Calculated properties

When an inhibitor layer of p-toluidine (bound by toluidine → C7H8N* + ½ H2) on bare W(110) (1.48 nm² cell) is calculated with r2SCAN+rVV10 (remark: this method missed its lab check on layers' densities and losses), the differential reaction energy per molecule between coverages of 0 and 0.7 nm⁻² is -3.60 eV, the differential reaction energy per molecule between coverages of 0.7 and 1.3 nm⁻² is -3.49 eV, the differential reaction energy per molecule between coverages of 1.3 and 2 nm⁻² is -2.05 eV and the differential reaction energy per molecule between coverages of 2 and 2.7 nm⁻² is 0.97 eV. We ran optB88-vdW on rev-vdW-DF2 geometries on an ordered monolayer of the sulfonic acid C8H18O3S (R-SO3H → RSO3* + ½ H2, R = octyl) on Mo(110) (clean surface) (remark: not checked against measurements; a small difference, which magnifies errors) and found that its reaction energy per additional molecule as coverage goes from 3.58 to 4.09 nm⁻² (negative if favourable) is -3.8 eV and its reaction energy per additional molecule as coverage goes from 4.09 to 4.77 nm⁻² (negative if favourable) is -3.9 eV. When an ordered monolayer of the alkyne C6H10 (R-C≡CH → RCC* + ½ H2, R = butyl) on Ru(0001) (clean surface) is calculated with optB88-vdW on rev-vdW-DF2 geometries (remark: not checked against measurements; a small difference, which magnifies errors), the reaction energy per additional molecule as coverage goes from 3.97 to 4.54 nm⁻² (negative if favourable) is -2.1 eV and the reaction energy per additional molecule as coverage goes from 4.54 to 5.29 nm⁻² (negative if favourable) is -2.6 eV. When an ordered monolayer of the carboxylic acid C11H5F17O2 (R-COOH → RCOO* + ½ H2, R = 1H,1H,2H,2H-perfluorodecyl) on bare Cu(100) is calculated with rev-vdW-DF2 (remark: not checked against measurements; a small difference, which magnifies errors), the reaction energy per additional molecule as coverage goes from 2.25 to 2.63 nm⁻² (negative if favourable) is -1.6 eV and the reaction energy per additional molecule as coverage goes from 2.63 to 3.16 nm⁻² (negative if favourable) is -0.9 eV. We ran optB88-vdW//r2SCAN+rVV10 on an inhibitor layer of butyltrihydroxysilane (bound by Si(nBu)(OH)3 → SiC4H11O3* + ½ H2) on clean (100)-oriented TiN surface (surface cell area 1.78 nm²) (remark: r2SCAN+rVV10 missed its lab check on layers' densities and losses; its electronic state is in doubt) and found that its differential reaction energy per molecule between coverages of 3.9 and 4.5 nm⁻² is -3.37 eV, its differential reaction energy per molecule between coverages of 4.5 and 5 nm⁻² is -3.00 eV and its differential reaction energy per molecule between coverages of 5 and 5.6 nm⁻² is -3.05 eV. We ran BEEF-vdW on rev-vdW-DF2 geometries on an ordered monolayer of the silanetriol C18H40O3Si (O-H* + R-Si(OH)3 → O-Si(OH)2R* + H2O, R = octadecyl) on hydroxylated α-Al2O3(0001), with 15.3 bridging OH per nm² (remark: not checked against measurements; the silanes aren't cross-linked; a small difference, which magnifies errors) and found that its reaction energy per additional molecule as coverage goes from 3.41 to 5.11 nm⁻² (negative if favourable) is 1.4 eV. We ran rev-vdW-DF2//r2SCAN+rVV10 on an inhibitor layer of trimethoxy(propyl)silane (bound by Si(nPr)(OMe)3 + H* → SiC5H13O2* + CH4O) on methylated amorphous SiO2 as a model for SiOCH, with 2.8 Si–CH3 nm⁻² and 1.4 OH nm⁻² (surface cell area 1.45 nm²) (remark: r2SCAN+rVV10 missed its lab check on layers' densities and losses; another form might fill its gaps; one patch of a glass that a learned potential made; the slab may have a lower form; this layer may not form) and found that its differential reaction energy per molecule between coverages of 0 and 0.7 nm⁻² is -0.69 eV and its differential reaction energy per molecule between coverages of 0.7 and 1.4 nm⁻² is 0.68 eV. When an inhibitor layer of butylphosphonic acid (bound by BuPO3H2 → PC4H10O3* + ½ H2) on bare (0001) face of cobalt (surface cell area 1.47 nm²) is calculated with r2SCAN+rVV10 (remark: this method missed its lab check on layers' densities and losses), the differential reaction energy per molecule between coverages of 4.1 and 4.8 nm⁻² is -1.75 eV, the differential reaction energy per molecule between coverages of 4.8 and 5.4 nm⁻² is -1.69 eV and the differential reaction energy per molecule between coverages of 5.4 and 6.1 nm⁻² is 1.50 eV. When an ordered monolayer of the phosphonic acid C2H7O3P (R-PO(OH)2 → RPO3H* + H*, R = ethyl, H* on a surface anion) on bare (-111)-oriented monoclinic HfO2 surface is calculated with BEEF-vdW on rev-vdW-DF2 geometries (remark: not checked against measurements; a small difference, which magnifies errors; at one density or more, a proton has passed between the heads, so the equation gives their average form; at one density or more, protons moved, so the layer isn't quite the equation's product), the reaction energy per additional molecule as coverage goes from 2.29 to 4.58 nm⁻² (negative if favourable) is -1.4 eV. We ran optB88-vdW on rev-vdW-DF2 geometries on an ordered monolayer of the thiol C18H38S (R-SH → RS* + H*, R = octadecyl, H* on a surface anion) on bare rutile TiO2(110) (remark: not checked against measurements; sensitive to the slab's thickness; a small difference, which magnifies errors; at one density or more, protons moved, so the layer isn't quite the equation's product) and found that its reaction energy per additional molecule as coverage goes from 2.61 to 3.49 nm⁻² (negative if favourable) is -3.1 eV.